| Crystal | Symmetry | Functional | Heat of formation [eV atom⁻¹] | experimental value |
|---|---|---|---|---|
| rock-salt KCl | Fm-3m | GGA-PBE | -2.00 | formation enthalpy -436.75 kJ/mol (298.15 K) |
| CdI2-type VCl2 | P-3m1 | GGA-PBE | -1.22 | formation enthalpy -110 kcal/mol (CdI2 type, 298 K) |
| monoclinic WO2 | - | HSE | -1.88 | formation enthalpy -570 kJ/mol, or -1.97 eV/atom (298 K) |
| KCN | Pmmn | PET-MAD (a learned potential that was trained on r2SCAN), at its own relaxed structure and not DFT's | -0.39 | KCN (Fm-3m): formation enthalpy -113 kJ/mol (298 K) |